DFT results

r2SCAN run on Ge [Fd-3m, #227], pulled along [100] under a steady isostatic pressure of 4 GPa, otherwise free to deform, stress and strain zeroed after pressurization finished: distance between the Ge-Ge neighbours that the load stretches most (at 12.5% tensile strain) = 2.481 Å, distance between the Ge-Ge neighbours that the load stretches most (at 15% tensile strain) = 2.498 Å, distance between the Ge-Ge neighbours that the load stretches most (at 17.5% tensile strain) = 2.514 Å, distance between the Ge-Ge neighbours that the load stretches most (at 20% tensile strain) = 2.529 Å, distance between the Ge-Ge neighbours that the load stretches most (at 22.5% tensile strain) = 2.546 Å, distance between the Ge-Ge neighbours that the load stretches most (at 25% tensile strain) = 2.560 Å